{"compound": "glassy InGaZnO4", "system": "Zn atom (bonded to 3 O and 1 H; to 4 O without the defect; 1.87 Å from the defect) at an O vacancy holding one H (charge -1; as H on metal; the missing O was bonded to 1 In, 1 Ga and 2 Zn; nearest metals Ga at 1.7 Å, Zn at 2.0 Å, Zn at 2.4 Å, In at 3.1 Å and Ga at 3.2 Å)", "method": "DFT-r2SCAN", "remark": "not checked against measurements; a learned potential made the glass; it may ionize in a larger cell; metals trap two of the electrons, and in HSE06 such forms are almost never as stable as charge +1; without the cell's charged background, about 0.2 eV higher per unit of positive charge; with the core hole its sign may differ", "ΔE_B(Zn 1s, initial state) with respect to the pristine-film Zn average [eV]": 0.58, "initial-state Zn 1s core-level shift (CLS) from the same atom's binding energy in the pristine structure [eV]": 0.12}